Computed values

| Formula | Space group | Functional | Result |
|---|---|---|---|
| Ba2LuAsO6 | Fm-3m | PBEsol | Hill-averaged shear modulus GH 95.91 GPa; polycrystalline Young's modulus (Hill) 238.6 GPa; ν_VRH 0.244; polycrystalline longitudinal sound velocity 6.042 km s⁻¹; vt (polycrystal) 3.516 km s⁻¹ |
| TaW3 intermetallic | P2/m | MACE-MPA-0 (machine-learned potential) | Hill-averaged shear modulus GH 128.5 GPa; polycrystalline Young's modulus (Hill) 342.0 GPa; ν_VRH 0.331; polycrystalline longitudinal sound velocity 5.255 km s⁻¹; vt (polycrystal) 2.644 km s⁻¹; Debye temperature from elastic constants 346.5 K |
| osmium bismuth antimonide OsBiSb | Pmn21 | PBEsol | Hill-averaged shear modulus GH 80.07 GPa; polycrystalline Young's modulus (Hill) 198.7 GPa; ν_VRH 0.241; polycrystalline longitudinal sound velocity 4.279 km s⁻¹; vt (polycrystal) 2.500 km s⁻¹ |
| ScTiAu2 intermetallic | Pmma | SevenNet-l3i5 (machine-learned potential) | Hill-averaged shear modulus GH 28.10 GPa; polycrystalline Young's modulus (Hill) 77.92 GPa; ν_VRH 0.386; polycrystalline longitudinal sound velocity 3.733 km s⁻¹; vt (polycrystal) 1.607 km s⁻¹; Debye temperature from elastic constants 204.1 K |